First-principles data

| formula | space group | case | method | remark | result | expt. |
|---|---|---|---|---|---|---|
| Mg$_{6}$TaO$_{8}$ | Cmme | gap: G0W0, wavelength: 589, thickness: 500 | r2SCAN with independent particles and G0W0's gap, where absorption reaches 1 per μm | by direct transitions alone, 0.34 eV above the indirect gap | threshold energy hν for an absorption coefficient of 1 per micron 2.76 eV | - |
| ordered Sn$_{0.25}$Ge$_{0.5}$Si$_{0.25}$ | I$\bar{4}$2d | - | HSE | - | magnetic moment per atom 0.00 Bohr magnetons per atom | - |
| SrTa$_{3}$O$_{8}$ | Amm2 | - | r²SCAN | - | modulus of elasticity in shear 95 GPa; E 247 GPa | - |
| SnP$_{2}$ | P$\bar{4}$2$_{1}$m | temperature: 900, bands: hse06, carriers: holes, doping: 19 | r2SCAN's bands fitted to HSE06's (with spin-orbit coupling) | - | band gap used in the calculation (HSE06 with spin-orbit coupling) 1.40 eV | - |
| Na$_{2}$AgCu$_{3}$O$_{6}$ | C2/m | - | r2SCAN+U | - | calculated density 5.43 g cm⁻³; energy relative to competing phases 33 meV/atom; density of states at the Fermi energy 0.07 per eV per atom | - |
| PdSe | P4$_{2}$/m | - | r²SCAN | - | compression modulus 103 GPa | - |
| TaCo$_{4}$Ga$_{3}$ | I4/mmm | - | r²SCAN | - | E$_{f}$ -0.27 eV/atom | - |
| ordered Ba$_{0.5}$Ca$_{0.5}$Au$_{2}$(10$\bar{1}$2) surface | P6/mmm | - | r²SCAN | - | surface energy σ 0.61 J m-2 | - |
| MoO2 | P63/mmc | temperature: 300 | r2SCAN+D4 | - | largest eigenvalue of κ$_{lat}$ (r2SCAN, phonon BTE, T = 300 K) 213.30 W/m·K; r2SCAN-BTE orientationally averaged lattice thermal conductivity at 300 K in the isotopically pure limit 168.86 W/m·K; proportion of heat-carrying phonon scattering due to four-phonon interactions in an r2SCAN BTE calculation at 300 K 1.5 %; phonon mean-free-path at a normalised accumulated thermal conductivity of 0.5 at 300 K (Peierls–Boltzmann equation, r²SCAN) 191.3 nm; lattice thermal conductivity along the a axis at 300 K from the Boltzmann transport equation with r2SCAN 213.30 W/m·K; phonon thermal conductivity along b at 300 K from r²SCAN Boltzmann transport calculations 213.30 W/m·K | - |
| Pb2OF2 | P42/nmc | - | a calculation of effective masses (r2SCAN on HSE06's structure, without spin-orbit coupling) | - | energy separation between the CBM and the opposite-spin conduction band edge 0.00 eV; energy of the next band above the CBM at the same k-point, relative to the CBM 0.61 eV; minimum splitting between the top two valence bands near the VBM 0.00 eV; smallest principal effective mass of holes 5.21 m_0; hole effective mass in the heaviest direction 8.05 m_0; abs(E$_{v}$↑ − E$_{v}$↓) 0.00 eV | - |
| TlCu3In6GeSe13 | R3 | (10-11) surface | r2SCAN+rVV10 | perhaps lowered by a distortion | surface energy σ 0.51 J m-2 | - |
| In$_{2}$GeO$_{2}$N$_{2}$(001) surface | Imma | - | r2SCAN+rVV10 | - | surface energy σ 1.00 J m-2 | - |
| NiPtCr$_{2}$O$_{6}$ | R3 | - | r2SCAN+U | - | E$_{f}$ -1.63 eV/atom | - |
| NaLiMo2O2Br2F8 | P-1 | - | r2SCAN+rVV10 | - | volume per atom 15.7 Å^3/atom | - |
| Cs$_{4}$Cu$_{2}$BiP | Amm2 | - | r²SCAN | - | calculated density 4.98 g cm⁻³; energy relative to competing phases 44 meV/atom; E$_{coh}$ 2.39 eV/atom | - |
| GeO2 | C2/c | - | r²SCAN | - | calculated density 4.39 g cm⁻³; energy relative to competing phases 108 meV/atom; E$_{coh}$ 4.90 eV/atom | GeO2 (phase not stated): density 4.228 g/cm³ (given as specific gravity), cohesive energy 5.01 eV per atom (heats of formation) |
| TlLaS2 | R-3m | - | r²SCAN | - | ε$_{∞}$ (r2SCAN) 6.36 | - |
| ordered W$_{0.5}$Mo$_{0.5}$O$_{3}$ | P2$_{1}$/c | - | r2SCAN+U | - | volume per atom 13.4 Å^3/atom | - |
| TiW3Re2 | P-3m1 | - | r2SCAN, from the optical spectrum | - | ħω_p (Drude) 5.17 eV | - |
| Y$_{2}$InThN$_{2}$ | P6$_{3}$/mmc | - | GGA-PBEsol | - | compression modulus 107 GPa | - |
| Bi$_{6}$Mo$_{2}$TeO$_{18}$ | Pc | - | a switching path (energies and Berry phases in r2SCAN) | - | intrinsic coercive field 17.8 MV/cm | - |
| NiPtO$_{3}$ | R3c | temperature: 300 | Boltzmann equation in r2SCAN+U | - | average frequency-normalised phonon broadening at 300 K from r2SCAN+U Boltzmann transport calculations 0.71 %; proportion of κ$_{lat}$ due to intermode phonon tunnelling at 300 K (Boltzmann transport, r²SCAN+U) 0.51 % | - |
| BaHfTe$_{3}$ | Pnma | La$_{Ba}$ defect | a hydrogen-like model (on r2SCAN+rVV10's band mass) | a hydrogen-like estimate | donor level below the CBM 0.00 eV; deepest defect level measured from the nearest band edge 0.00 eV | - |
| MgS | P6$_{3}$/mmc | - | r2SCAN+rVV10 | - | E$_{f}$ -1.63 eV/atom | MgS (Fm-3m): formation enthalpy -346 kJ/mol, or -1.793 eV/atom (298.15 K) |